{"formula": "Pb3GeSe4", "sg": "R-3m", "xc": "HSE06", "remark": "doubtful: it includes the strain energy of another functional's geometry", "energy relative to the ordered Pm structure [meV atom⁻¹]": -4.250}
{"formula": "ZnGa2GeO6", "sg": "R3", "xc": "r2SCAN", "direction-averaged hole mass m_h (harmonic mean) [mₑ]": 2.019}
{"formula": "Sc₅Pt₄Li", "sg": "No. 123", "case": "biaxial ε_∥ = -2.4%, (001) plane", "xc": "PBEsol", "electronic density of states near the Fermi level (within about 0.2 eV) [states/eV per atom]": 0.836, "average in-plane normal stress (+ tensile, − compressive) [GPa]": -2.606}
{"formula": "Na₂PtS₂", "sg": "No. 71", "case": "ε_[010] = +0.8%, uniaxial", "xc": "HSE06", "first-shell Pt bond distance (max.) [Å]": 2.349, "mean strain normal to the load axis [%]": -0.120}